First-principles data

According to LAK on r²SCAN geometries, a Ga atom (bonded to 4 O; 2.75 Å from the defect) at an O vacancy (charge 0; the missing O was bonded to 2 Ga and 1 Zn; nearest metals Zn at 1.4 Å, Ga at 1.7 Å, Ga at 2.8 Å, Ga at 3.6 Å and In at 3.7 Å) in low-density a-InGaZnO4 model with ρ = 5.24 g·cm⁻³ (remark: such values missed their lab check; a learned potential made the glass) has a quadrupole interaction constant C_Q of the ⁷¹Ga nucleus of 16.9 MHz.